First-principles data

At the r2SCAN level, NiCuZnAl (P4mm, tetragonal) shows a Cu quadrupolar coupling constant CQ (absolute value) of 4.33 MHz, a frequency of the uppermost Cu NQR line of 2.17 MHz, a principal EFG component Vzz at the Zn site of -0.10 ×10²¹ V/m², a Zn quadrupolar asymmetry parameter ηQ of 0.00, a Zn quadrupolar coupling constant CQ (absolute value) of 0.305 MHz and a frequency of the uppermost Zn NQR line of 0.092 MHz.
At the r2SCAN level, Sr2Ir4SnAs3 (P-4m2, tetragonal) shows a resistivity × MFP, worst axis of 33.6 ×10⁻¹⁶ Ω m².
According to r2SCAN+rVV10, Cs2BeP2Se6 (C2/c, monoclinic) has a hull distance of 0.0 meV per atom, a cohesive energy (E_coh) of 3.41 eV per atom and a ρ_calc of 4.23 g/cc.
At the r2SCAN shifted to the HSE06 gap + spin-orbit coupling level, Ca2MgBi2 (Ibam, orthorhombic) shows a computed onset energy in excess of the band gap Eg of 0.41 eV, a direct optical absorption onset E_onset at 10 μm⁻¹ of 1.81 eV, an optical absorption coefficient for vertical transitions at a wavelength of 589 nm of 21 per μm and a η_max of an ideal 0.5 μm thick solar cell (direct transitions only) of 18.9 %.
According to r2SCAN, Am2(CN2)Cl2 (C2/m, monoclinic) has a formation energy from the elements of -1.56 eV per atom.
According to r2SCAN, Er2Ni2In (P4/mbm, tetragonal) has a bare intraband plasma frequency ħω_p of 3.93 eV, a minimum unscreened plasma energy over polarizations of 3.55 eV, a position of the lowest plasmon resonance of 14.00 eV, a plasmonic quality factor −ε1/ε2 at 633 nm of 0.21, a solar absorptance of an opaque sample of 38 % and a daylight transmittance of a 10 nm film of 26 %.
At the r2SCAN level, ordered Ni3Sn0.25Ge0.75 (P4/mmm, tetragonal) shows a resistivity × MFP, worst axis of 52.6 ×10⁻¹⁶ Ω m² and a current spin polarisation P of 16 %.
At the r2SCAN+U level, Na2CoU2(C2O4)6·4H2O (P-1, triclinic) shows an average partial charge on sodium by Bader partitioning of 0.91 e, an average partial charge on cobalt by Bader partitioning of 1.49 e, an average partial charge on uranium by Bader partitioning of 2.81 e, an average partial charge on hydrogen by Bader partitioning of 0.64 e, an average partial charge on carbon by Bader partitioning of 1.76 e and an average partial charge on oxygen by Bader partitioning of -1.25 e.
According to r2SCAN, Na2Cu(SO4)2·2H2O (P21/c, monoclinic) has a bulk-to-shear modulus ratio of 1.79, a vl of 5.21 km s⁻¹, a vt of 2.95 km s⁻¹, an average sound velocity of 3.28 km s⁻¹, a TD of 453 K and a minimal lattice thermal conductivity (k_min) of 1.3 W/m-K.
According to r2SCAN, Ca3PdAu (P21/c, monoclinic) has a number of 4d electrons per palladium atom in filled states of 9.7, an occupied Pd 4d band center relative to the Fermi level of -2.97 eV, a number of 5d electrons per gold atom in filled states of 9.9 and an occupied Au 5d band center relative to the Fermi level of -4.83 eV.
According to r2SCAN, ordered ScMg1.5Zn1.5 (R3m, rhombohedral) has a real part of the relative permittivity at 633 nm of -0.87 and an imaginary permittivity ε″ at 633 nm of 17.
According to r2SCAN, ScPd4Sn (C2/m, monoclinic) (remark: metallic, and in good metals electrons carry most of the heat) has a bulk-to-shear modulus ratio of 5.90, a vl of 4.18 km s⁻¹, a vt of 1.55 km s⁻¹, an average sound velocity of 1.76 km s⁻¹, a TD of 206 K and a minimal lattice thermal conductivity (k_min) of 0.63 W/m-K.
At the r2SCAN level, Fe2GaAl (P4/mmm) shows a C11 of 346 GPa, a C12 of 13.2 GPa, a C13 of 82.6 GPa, a C33 of 233 GPa, a C44 of 85.7 GPa and a C66 of 35.6 GPa.
According to r2SCAN, YIr (Pnma, orthorhombic) has a mean Y Bader volume of 15.5 Å^3 and a mean Ir Bader volume of 28.3 Å^3.
At the HSE06 level, KBrCl6 (C2/m) shows a computed lowest direct bandgap of 3.20 eV and a computed Eg^SOC of 3.14 eV.
According to r2SCAN, Mg3Ir2Ga (Fd-3m, cubic) has an Ir–Ga nearest-neighbor distance of 2.58 Å and a Mg–Ir nearest-neighbor distance of 2.72 Å.
At the r2SCAN level, CaPtGe (P21/c, monoclinic) shows an ε2^inter(3 eV) of 11 and an ε2^inter(5 eV) of 6.7.
At the r2SCAN level, Ni5Pt3 (P4/mmm, tetragonal) shows a formation energy from the elements of -0.07 eV per atom.
According to r2SCAN, Pd4Pt5Al4 (I4/m) has a computed Eg^SOC of 0.00 eV.
According to r2SCAN+rVV10, C11H8Cl2CuN2O (P-1) has a Js of 0.043 T.
At the r2SCAN level, MgTiPdAu (F-43m, cubic) shows a modulus of rigidity (G) of 42.2 GPa, a Young's modulus of 115 GPa, a lateral contraction ratio ν of 0.36, a ρ_calc of 9.52 g/cc, a bulk modulus −V(∂P/∂V) of 134 GPa and a universal anisotropy index A^U of 1.5.
According to r2SCAN, La2Rh4PtSb3 (P-4m2) has a resistivity × MFP, worst axis of 40.5 ×10⁻¹⁶ Ω m².
At the r2SCAN level, CaFeCoAs2 (I-4m2, tetragonal) shows a mean Ca Bader volume of 14.0 Å^3, a mean Fe Bader volume of 12.7 Å^3, a mean Co Bader volume of 13.3 Å^3 and a mean As Bader volume of 24.0 Å^3.
At the HSE06 level, ZnBeSe2 (R3m, rhombohedral) shows a computed band gap of 3.35 eV.
At the r2SCAN+rVV10 level, Cs2PbPoSe (P21/m, monoclinic) shows a mean Cs Bader volume of 41.4 Å^3, a mean Pb Bader volume of 32.6 Å^3, a mean Po Bader volume of 59.6 Å^3 and a mean Se Bader volume of 45.3 Å^3.
At the r2SCAN level, K4SrSi3O9 (Ama2, orthorhombic) shows a number of 3p electrons per potassium atom in filled states of 6.0, a barycentre of the filled part of the K 3p band referenced to the valence band edge Ev of -11.78 eV, a number of 3p electrons per silicon atom in filled states of 0.9, a barycentre of the filled part of the Si 3p band referenced to the valence band edge Ev of -3.85 eV, a number of 2p electrons per oxygen atom in filled states of 5.2 and a barycentre of the filled part of the O 2p band referenced to the valence band edge Ev of -2.01 eV.
At the r2SCAN+rVV10 level, C16H16CoN2O4 (P-1, triclinic) shows a C44 of 26.5 GPa, a C55 of 10.6 GPa, a C66 of 12.0 GPa, a C14 of -2.9 GPa, a C15 of -0.7 GPa and a C16 of 3.2 GPa.
At the r2SCAN level, PdPt2AgB (P4/mmm, tetragonal) shows a number of 2p electrons per boron atom in filled states of 2.5 and an occupied B 2p band center relative to the Fermi level of -5.35 eV.
According to r2SCAN, Sr2IrPt3Ga4 (P-4m2) has a V/N of 19.4 A^3/atom.
According to r2SCAN, Y2AuGa3 (Cm, monoclinic) has a number of 4d electrons per yttrium atom in filled states of 2.1, an occupied Y 4d band center relative to the Fermi level of -2.48 eV, a number of 5d electrons per gold atom in filled states of 9.5, an occupied Au 5d band center relative to the Fermi level of -5.32 eV, a number of 4s electrons per gallium atom in filled states of 1.1 and an occupied Ga 4s band center relative to the Fermi level of -6.97 eV.
At the r2SCAN level, Cu4Au4Sn (I4/m, tetragonal) shows a bare intraband plasma frequency ħω_p of 6.54 eV, a minimum unscreened plasma energy over polarizations of 6.07 eV, a plasmonic quality factor −ε1/ε2 at 633 nm of 0.99, a solar absorptance of an opaque sample of 25 %, a daylight transmittance of a 10 nm film of 30 % and an energy width ΔE of the hyperbolic window of 0.00 eV.
According to r2SCAN shifted to the HSE06 gap, Hg2PdPuO6 (C2/m, monoclinic) has a computed onset energy in excess of the band gap Eg of 0.01 eV, a direct optical absorption onset E_onset at 10 μm⁻¹ of 2.18 eV, an optical absorption coefficient for vertical transitions at a wavelength of 589 nm of 5.7 per μm and a η_max of an ideal 0.5 μm thick solar cell (direct transitions only) of 22.3 %.